Simulation summary

rock-salt ZrC (Fm-3m), -1.5% biaxial strain in the (001) plane by PET-OMAD-S (machine-learned potential) → energy relative to the unstrained structure 10.16 meV atom⁻¹, average of the two in-plane principal stresses (tension taken as positive) -8.666 GPa
B3 AgBr by PBE0 → calculated Eg^dir 2.611 eV; vs expt.: AgBr (phase not stated): smallest direct gap = 4.44 eV (4.2 K, exciton peak plus binding energy, optical absorption)